According to r2SCAN meta-GGA, CsBe2ScAl6V2O18 [R-3m] has a D_calc of 3.61 g/cm³, an energy relative to competing phases of 40 meV atom⁻¹ and an energy of cohesion of 6.22 eV per atom.

At the HSE06 hybrid DFT level, LiHgGaS3 [No. 20] shows an enthalpy of formation of -0.8 eV per atom.

According to r2SCAN meta-GGA, the Sc2Mg3Pb3 (0001) surface [No. 193] has a vacuum work function of 3.3 eV.

At the r2SCAN+rVV10 level, YTeBr [Pnma] shows a D_calc of 5.24 g/cm³ and an energy of cohesion of 4.57 eV per atom.

At the r2SCAN+rVV10 level, KLiSi10O21 [P2/c] shows a net spin moment of 0.0 μB per atom.

According to r2SCAN meta-GGA, CaCoSi [P4/nmm] has a V/N of 18 Å3/atom.

At the r2SCAN+rVV10 level, the BaHgSe2 (2 1 2) surface [No. 62] shows a surface energy γ of 0.5 J m-2.

At the HSE06 hybrid DFT level, KNbSe2 [No. 8] shows a theoretical bandgap energy of 1.3 eV.

According to r2SCAN meta-GGA, BaHg3ZnTe5 [No. 198] has an enthalpy of formation of -0.6 eV per atom.

At the r2SCAN meta-GGA level, Hf5Ge3 [No. 193] shows a D_calc of 12.15 g/cm³, an energy of cohesion of 6.17 eV per atom and an electronic DOS g(EF) of 0.37 per eV per atom.

At the r2SCAN meta-GGA level, the InHf4N3 (0001) surface [No. 194] shows a surface energy γ of 1.9 J m-2.

According to r2SCAN meta-GGA, hcp Y (spin-unpolarized) has a D_calc of 4.41 g/cm³, an energy of cohesion of 4.08 eV per atom and an electronic DOS g(EF) of 1.822 per eV per atom. In the lab, Y (P63/mmc) shows a cohesive energy of 422 kJ/mol (sublimation enthalpy). In the lab, Y (hcp, P63/mmc) shows a density of 4.469 g/cm³ (300 K).

At the r2SCAN meta-GGA level, a neutral vacant Cu site in Ag2CuSbS4 [No. 121] shows a vacancy-induced change in total magnetic moment of 0.00 μB.

At the HSE06 with spin-orbit coupling level, Ag2HgSnTe2S2 [No. 5] shows a theoretical bandgap energy of 0.6 eV.

According to r2SCAN+rVV10, Cd [No. 194] has an enthalpy of formation of 0.0 eV per atom. As measured, Cd (α) has a formation enthalpy of -0.14 kcal/mol (298 K, relative to gamma Cd).

At the r2SCAN meta-GGA level, Ra2Pa2O7 [No. 63] shows a V/N of 19 Å3/atom.

According to r2SCAN meta-GGA, the NpV2O6 (2 0 -1) surface [No. 12] has an IP of 5.5 eV.

According to r2SCAN meta-GGA, ternary skutterudite Rh2Ge3Se3 has an enthalpy of formation of -0.6 eV per atom.

According to r2SCAN meta-GGA, NaPtRhO4 [No. 62] has an enthalpy of formation of -1.1 eV per atom.

According to r2SCAN+rVV10, CsBe6Si9P15 [No. 63] has a net spin moment of 0.0 μB per atom.

According to r2SCAN meta-GGA, the In14WN16 (0 1 0) surface [No. 31] has a surface energy γ of 1.3 J m-2.

According to r2SCAN meta-GGA, the CeZr2N4 (3 0 2) surface [No. 62] has a surface energy γ of 1.6 J m-2.

According to r2SCAN meta-GGA, Ca4Tc5O20 [No. 88] has a V/N of 14 Å3/atom.

At the DFT (PBEsol) level, the Sc3C2 (0 0 1) surface [No. 70] shows a vacuum work function of 2.6 eV.

At the r2SCAN meta-GGA level, Fe2NiRhAs8 [No. 2] shows a V/N of 16 Å3/atom.

At the HSE06 hybrid DFT level, cubic perovskite KPaO3 shows a theoretical min. direct gap of 5.36 eV.

According to HSE06 hybrid DFT, Ag2HgSiSe2S2 [No. 5] has a theoretical min. direct gap of 1.43 eV and a theoretical band gap including spin-orbit coupling of 1.24 eV.

According to r2SCAN meta-GGA, Th3Al2C [No. 139] has a V/N of 25 Å3/atom.

At the HSE06 hybrid DFT level, a neutral vacant O site in double perovskite Ca2InTaO6 shows a vacancy-induced change in total magnetic moment of 0.00 μB.

According to r2SCAN meta-GGA, Ti5Pt2C4 [No. 166] has a modulus of rigidity (G) of 124 GPa and a Young's modulus of elasticity of 315 GPa.

According to r2SCAN meta-GGA, the TlMgI3 (1 0 1) surface [No. 62] has a surface energy γ of 0.2 J m-2.

According to r2SCANh, GaAl4Cr2V5O18 [No. 2] has a V/N of 9 Å3/atom.